Computed values

When gaseous P(NHMe)3 (name: tris(methylamino)phosphine) is calculated with G0W0@ωB97X-D3(BJ)//ωB97X-D3(BJ), the binding energy of occupied level 13, counted from the highest, with levels of like energy grouped is 17.0 eV and the binding energy of occupied level 14, counted from the highest, with levels of like energy grouped is 18.9 eV.
When interstitial Cl diffusion in MoN (molybdenum mononitride) (space group Pnma) (parallel to [010], the direction of highest diffusivity, in 1 bar HCl + 1 bar H2, treated as a dilute solid solution with no compound phases, at equilibrium Cl replaces one N and pushes it off its site) is calculated with r²SCAN+rVV10 + harmonic transition-state theory on rescaled r²SCAN geometries and vibrations (remark: not checked against measurements; the defect's cell may have distorted, which slightly raises its energy; the small cell strains the interstitial, raising its energy; the small cell strains the saddle, raising its energy; an unconverged hop may be higher; a lower path may have been missed), the log₁₀ of the permeability Φ (atoms m⁻¹ s⁻¹) at 100 °C is -141.3, the log₁₀ of the permeability Φ (atoms m⁻¹ s⁻¹) at 400 °C is -70.9 and the log₁₀ of the permeability Φ (atoms m⁻¹ s⁻¹) at 800 °C is -38.1.
We ran rev-vdW-DF2 on the reaction SiH4* + Cl* → SiH3* + HCl* on Ni/Si-terminated NiSi(111) precovered with 6.9 Cl per nm² (1.16 nm² cell) (remark: not checked against measurements; the layer rearranges into a higher form than its reference, and a lower one may exist) and found that its reaction energy with each species adsorbed separately is 0.27 eV.
We ran LAK on r²SCAN geometries on an O atom (bonded to 1 In, 1 Ga and 2 Zn at 1.84 to 2.26 Å) in amorphous In-Ga-Zn oxide (In:Ga:Zn = 1:1:2) (defect-free, quenched sample 8) (remark: such values missed their lab check; a learned potential made the glass) and found that its ¹⁷O quadrupole coupling constant (C_Q) is -1.52 MHz.
When one H2 molecule in vitreous SnO2 (at one cell's bottleneck, in a ring of 4 Sn and 4 O atoms, centred 1.57 Å from the nearest atom of the undisturbed glass, closest contact H to O 1.82 Å, at the transition state) is calculated with r²SCAN+rVV10 (remark: a learned potential made the glass; bonds of the glass change; for the intact gas, which may also react with the glass), the largest harmonic wavenumber of the guest species with the host immobilized is 4250 cm⁻¹, the 2nd highest harmonic vibrational wavenumber of the guest in the rigid glass is 1190 cm⁻¹, the 3rd highest harmonic vibrational wavenumber of the guest in the rigid glass is 780 cm⁻¹, the 4th largest harmonic wavenumber of the guest species with the host immobilized is 740 cm⁻¹ and the 5th largest harmonic wavenumber of the guest species with the host immobilized is 440 cm⁻¹.
We ran harmonic transition-state theory on RPBE//rev-vdW-DF2 on the surface step Si3H8* → SiH3SiH2* + SiH3* on Si-terminated C54-TiSi2(111) with a preadsorbed CH3CH(CH3)O coverage of 4.4 nm⁻² (periodic surface cell of 1.36 square nanometres) (remark: the surface itself rearranges; the layer rearranges into a higher form than its reference, and a lower one may exist; an adsorbed state may be short-lived; the layer has a lower arrangement that the search missed; the saddle has no imaginary mode on a rigid slab; counts from the reactant's rearranged layer; the top may be too high, as its layer is in a higher form than the reactant's; the search may have missed a lower arrangement of the layer) and found that its log10(k_rev/s⁻¹) at 300 °C, per site at unit coverages is 1.7.
When the homogeneous gas reaction in which WH2Cl4 and AlH3 swap ligands to yield WH3Cl3 and AlH2Cl is calculated with CCSD(T)//ωB97X-D3(BJ) (remark: not checked against measurements), the molar reaction enthalpy ΔrH at T = 298 K is -124.6 kJ/mol.
When a freestanding 0.8-nm-diameter nanowire oriented along the [110] direction of HfN (hafnium(III) nitride) (space group Fm-3m) (wire stoichiometry Hf7N7, 14 atoms in the 1D unit cell, temperature 300 K, axial current flow) is calculated with DFT (r2SCAN) (remark: not checked against measurements; magnetic here, unlike the bulk, perhaps spuriously; another spin state competes; gapped, so only thermal carriers conduct and the value is very unsure), the conductance in the ballistic limit is 0.566 G₀, the ballistic Landauer conductance per cross-sectional area G/A is 0.0873 ×10¹⁵ S/m², the ballistic conductance per unit area relative to bulk is 0.0756, the conductivity relative to bulk at the same constant relaxation time is 0.0124 and the majority-spin fraction of the ballistic conductance is 47 %.
We ran HSE06-D3(BJ)//r²SCAN+rVV10 on the reaction Ta-N-H* + Ti(NMe2)4 → Ta-N-Ti(NMe2)3* + HNMe2 (next cycle's ligand exchange; following N-H* + TaCl5 → N-TaCl4* + HCl and then N-TaCl4* + NH3 → N-TaCl3(NH2)* + HCl and then N-TaCl3(NH2)* + NH3 → N-TaCl2(NH2)2* + HCl and then N-TaCl2(NH2)2* + NH3 → N-TaCl(NH2)3* + HCl and then N-TaCl(NH2)3* + NH3 → N-Ta(NH2)4* + HCl; the grafted Ta is bonded to one NH of the surface) on β-Si3N4(0001) with 6.0 NH2 and 6.0 NH per nm² (1.50 nm² cell) (remark: other bonds change too) and found that its calculated thin-slab band gap including surface states at the transition state is 3.53 eV.
When a free-standing (110) slab, 0.21 nm thick, of OsSi (osmium monosilicide) (space group Pm-3m) (1-atom-thick layer) is calculated with RPBE on rescaled r²SCAN geometries, the maximum magnetic moment per atomic site is 0.78 μ_B, the algebraically smallest magnetic moment on any atom (largest moment defined as positive) is -0.03 μ_B and the summed site magnetic moments Σm_i per 2-atom cell is 0.75 μ_B.
When defect complex V_O + 2 F near the heterointerface of an amorphous ZrO2 film on amorphous Al2O3 (0.1 Å into the a-Al2O3 from interface 1) is calculated with hybrid DFT (HSE06) (remark: one site in one model; the defect moves or rebonds away from this site; a lower structure may be missing; its depth differs with its charge; not checked against measurements), the total binding energy with respect to 2 isolated F atoms (positive = stable), Fermi level at the middle of the a-ZrO2 band gap is 7.33 eV.
We ran LC-ωPBE-D3(BJ)/SMD//B3LYP-D4 on the aqueous cleavage of the Ge-Ge bond of Ge(OGeH3)2(GeH3)-GeH3 (a cluster model of germanium under its native oxide) by HF2⁻ (3 further explicit waters, etchant at 1 mol/L, direct path with no adduct) (remark: this method missed its lab check; no saddle was found, so a constrained structure stands in for it) and found that its G(TS1) − G(separated reactants) for Ge-F formation and Ge-Ge cleavage at 25 °C is 133.9 kJ/mol.
We ran r²SCAN + T-matrix and Boltzmann transport on Y at a substitutional site (Y_C) in cubic diamond (carbon) (+1 charge state, excluding phonon scattering by free carriers) (remark: this method missed its lab check on dopants that give free carriers; rough, as its electronic state depends on the k-points; rough, as a distortion around the defect is nearly unstable; its structure depends on the supercell's size) and found that its defect concentration giving ΔκL/κL,0 = −10% at 300 K is 1.2e+18 cm^-3 and its defect concentration giving ΔκL/κL,0 = −50% at 300 K is 1.4e+19 cm^-3.
We ran DFT (r2SCAN) on (100) cleavage with W replacing Ti atoms at the fracture plane in TiN (titanium(III) nitride) (space group Fm-3m) (W sheet, 2.79 per nm² or 1 per 4 primitive cells of the plane, charge-balanced cell, cut between atomic planes 2.12 Å apart, Ti and N outermost on either side, W still inside the crystal prior to cleavage) and found that its partial charge on tungsten from Bader analysis is 1.70 e, its shortest W-N interatomic distance is 2.148 Å and its dilation normal to the plane of the sheet is 0.04 Å.
We ran G0W0@ωB97X-D3(BJ)//ωB97X-D3(BJ) on gaseous ZrF4(thf) (name: tetrafluoro(tetrahydrofuran)zirconium) (remark: not checked against measurements) and found that its binding energy of occupied level 13, counted from the highest, with levels of like energy grouped is 18.2 eV, its binding energy of occupied level 14, counted from the highest, with levels of like energy grouped is 18.2 eV, its binding energy of occupied level 15, counted from the highest, with levels of like energy grouped is 20.9 eV, its binding energy of occupied level 16, counted from the highest, with levels of like energy grouped is 20.9 eV, its binding energy of occupied level 17, counted from the highest, with levels of like energy grouped is 24.9 eV and its binding energy of occupied level 18, counted from the highest, with levels of like energy grouped is 26.1 eV.
We ran DFT (r2SCAN) on an In atom (bonded to 5 O; 3.58 Å from the defect) at interstitial H (charge +1; as a hydroxyl; nearest metals Ga at 2.5 Å, In at 2.5 Å, Ga at 2.7 Å, In at 2.7 Å and Ga at 3.0 Å) in amorphous In-Ga oxide (In:Ga = 3:1) (remark: not checked against measurements; a learned potential made the glass; includes a lasting rearrangement of the glass; without the cell's charged background, about 0.2 eV higher per unit of positive charge; with the core hole its sign may differ) and found that its initial-state indium 1s core-electron binding energy minus its mean value in the film without defects is 0.16 eV and its initial-state In 1s core-level binding energy shift relative to the same atom in the defect-free structure is 0.20 eV.
We ran ωB97M-V/C-PCM//B3LYP-D4 on the aqueous cleavage of the Si-N bond of Si(NH2)2(OH)-NHSiH3 (a cluster model of silicon nitride) by F⁻ (no further explicit waters, etchant at 1 mol/L, associative path) (remark: this method missed its lab check; with so few waters the separated reactants lie too high, so the etchant seems too reactive) and found that its Gibbs free energy of the reactant complex relative to the separated reactants at 25 °C is -25.5 kJ/mol, its activation free energy from the separated reactants to the first transition state (Si–F bond formation) at 25 °C is 9.3 kJ/mol, its ΔG(INT) vs. separated reactants (adduct, 25 °C) is -26.1 kJ/mol, its ΔG‡ of the second TS (Si–N scission with H transfer, 25 °C) measured from the separated reactants is 45.1 kJ/mol and its ΔG of the product complex vs. separated reactants (25 °C) is -26.0 kJ/mol.
When the band of the antisymmetric C-H stretch of CH3 bonded to Al and Rh (2 modes per cell) at the reacting site after the step AlMe3 → AlMe2* + Me* on bare (111)-oriented Rh (slab model with a cell area of 1.0 nm²) is calculated with r²SCAN+rVV10 (remark: not checked against measurements; the product may have lower forms), the infrared intensity per cell for polarization perpendicular to the surface is 1.6 km/mol.
When a Zn atom (neighbours O at 1.97, 1.99, 2.05, 2.09 and 2.43 Å; nearest metal In at 2.91 Å; 3.1 Å from the defect) at an O vacancy (charge +2; the missing O was bonded to 2 In and 1 Zn; nearest metals Zn at 1.5 Å, In at 2.1 Å, Zn at 2.7 Å, In at 2.9 Å and Zn at 3.1 Å) in amorphous In-Zn-O with In:Zn = 2:1 is calculated with HSE06 ΔSCF on r²SCAN geometries (remark: not checked against measurements; a learned potential made the glass; without the cell's charged background, about 0.2 eV higher per unit of positive charge), the ΔEB(Zn 2p) with respect to the pristine-film Zn average is -0.21 eV.
When Co5 cluster adsorbed on clean alpha-MoO3(010) (without surface reaction) is calculated with DFT (PBEsol) (remark: the same calculation in r2SCAN+rVV10 missed its lab check; an atom lies within the surface; may include a change of the surface itself; the flat form isn't level), the E_upright/heaped − E_flat is 0.39 eV.
We ran TASK on r²SCAN geometries on In2O3 (Ia-3) doped on O sites at an atomic ratio S/(S + O) = 4.17% (1.9×10²¹ cm⁻³) (neutral dopants in a periodic supercell, undoped r2SCAN lattice parameters, without SOC) (remark: not checked against measurements) and found that its calculated band gap of the pristine host is 2.665 eV.
We ran r²SCAN ΔSCF on r²SCAN+rVV10 geometries on an O atom (bonded to O, and to N of the surface) of intact adsorbed O2 on bare GaN(10-10) surface (adsorbed at an areal density of 1.01/nm²) (remark: its lab check passed, but had no case like this; less sure, as electrons probably drifted into a level that the hole pulls down) and found that its O 1s binding energy (referenced to the vacuum level of the adsorbate-free surface, calibrated to one measured line) is 537.97 eV.
When a Zn atom (bonded to 5 O; 2.92 Å from the defect) at an O vacancy with one H 2.1 Å away (charge -1; as H on metal; the missing O was bonded to 2 In, 1 Ga and 1 Zn; the metals nearest to the vacant site are In at 1.3 Å, In at 2.1 Å, Ga at 2.3 Å, Zn at 2.7 Å and Ga at 3.4 Å) in a-InGaZnO4 (cooling rate 3 K/ps) is calculated with LAK on r²SCAN geometries (remark: such values missed their lab check; a learned potential made the glass; metals trap two of the electrons, and in HSE06 such forms are almost never as stable as charge +1), the C_Q(⁶⁷Zn) is -26.8 MHz.
We ran DFT (r2SCAN) on a single oxygen vacancy near the interface between (100)-oriented orthorhombic HfO2 and the amorphous SiO2 beneath it (site in the amorphous SiO2 film, 3.3 Å off interface 2, CN = 2 (Si)) (remark: one site in one model; shallow levels aren't counted) and found that its preferred charge state with EF at the top of the valence band of orthorhombic HfO2 is 2 e and its stable charge state (EF at CBM of orthorhombic HfO2) is 0.00 e.
We ran B3LYP-D4/C-PCM with no outer waters on the aqueous [Co(C3H4N2)2(OH)(H2O)2]⁺ ion (trigonal bipyramidal, quartet, ligand bound by 2 ring N, protonated at ring N ×2; ligand, in any protonation state: imidazole) and found that its length of the O–H bond to the most positive H atom is 0.971 Å, its ZPVE is 544.8 kJ/mol and its CN of Co is 5.
We ran r²SCAN+rVV10 on few-layer MoS2 (N = 6) with AbA BcB AbA CaC AbA BcB stacking (stacking sequence read from the bottom up, capital letters denote anions) (remark: not checked against measurements) and found that its valence band maximum at the Γ point with respect to the top-surface vacuum level is -5.555 eV, its layer-projected weight of the valence band maximum (VBM) on layer 1 from the bottom is 7 %, its layer-projected weight of the valence band maximum (VBM) on layer 2 from the bottom is 32 %, its layer-projected weight of the valence band maximum (VBM) on layer 3 from the bottom is 32 %, its layer-projected weight of the valence band maximum (VBM) on layer 4 from the bottom is 18 % and its layer-projected weight of the valence band maximum (VBM) on layer 5 from the bottom is 9 %.
When the reaction N-TaCl4* + H → N-TaCl3* + HCl (ligand's removal by a hydrogen atom; following N-H* + TaCl5 → N-TaCl4* + HCl; the grafted Ta is bonded to one N of the surface) on θ-phase TaN(0001) with one monolayer of NH occupying the lattice sites of the next N layer (0.89 nm² simulation cell) is calculated with r²SCAN+rVV10 (remark: not checked against measurements; a structure isn't fully relaxed; its electronic state is in doubt; other bonds change too), the backward barrier from the adsorbed products is 3.09 eV.
When an O atom (neighbours Ga at 1.85 Å (which has 5 O), In at 2.08 Å (5 O), In at 2.11 Å (5 O)) in amorphous InGaZnO_x (In/Ga/Zn molar ratio 10/1/1) (defect-free quenched configuration #7, spectral broadening 1 eV, measured ZnO peak used as the energy calibration standard) is calculated with r²SCAN with a full core hole (remark: not checked against measurements; a learned potential made the glass), the O K-edge absorption cross section at the 1st of 2 peaks is 1.08 Mb and the oxygen K-edge photoabsorption cross section at peak 2 of 2 is 0.87 Mb.
We ran ωB97M-V//ωB97X-D3(BJ) on the gas-phase abstraction Pt(CH3)3Cp + CH3 → Pt(CH2)(CH3)2Cp + CH4 (remark: this method missed its lab check on transition metals' reaction enthalpies) and found that its molar reaction enthalpy ΔrH at T = 298 K is -21.0 kJ/mol, its Gibbs free energy of the products relative to the reactants at 100 °C and 1 bar is -20.4 kJ/mol, its Gibbs free energy of the products relative to the reactants at 200 °C and 1 bar is -20.5 kJ/mol, its Gibbs free energy of the products relative to the reactants at 300 °C and 1 bar is -20.6 kJ/mol and its Gibbs free energy of the products relative to the reactants at 400 °C and 1 bar is -20.6 kJ/mol.
When an O atom (neighbours Zn at 1.94 Å (which has 4 O), Zn at 1.94 Å (5 O), Zn at 2.10 Å (4 O), In at 2.19 Å (6 O)) in amorphous InGaZnO_x (In/Ga/Zn molar ratio 2/1/3) (defect-free quenched configuration #6, spectral broadening 1 eV, measured ZnO peak used as the energy calibration standard) is calculated with LAK with a full core hole on r²SCAN geometries (remark: not checked against measurements; a learned potential made the glass), the O K-edge absorption cross section at the 1st of 2 peaks is 0.75 Mb and the oxygen K-edge photoabsorption cross section at peak 2 of 2 is 1.08 Mb.
When the reaction CoH(PF3)4* → CoH(PF3)3* + PF3* on Co/Si-terminated CoSi(100) precovered with 14.1 Si per nm² (1.56 nm² cell) is calculated with rev-vdW-DF2 (remark: this method missed its lab check on clean surfaces' barriers), the transition-state energy relative to the adsorbed reactant is 1.25 eV and the transition-state level on the energy profile, with the gas-phase reactant as zero is 0.60 eV.
We ran PW6B95-D3(BJ)//ωB97X-D3(BJ) on the formation of RhH(GeH3)(acac) from Rh(acac) and GeH4 via gas-phase oxidative addition (acac: acetylacetonate) (remark: the same calculation in ωB97M-V missed its lab check on transition metals' reaction enthalpies; a ground state's spin is unsure; a species has a lower, rearranged form; the bond is only partly broken in the product) and found that its molar reaction enthalpy ΔrH at T = 298 K is -147.6 kJ/mol.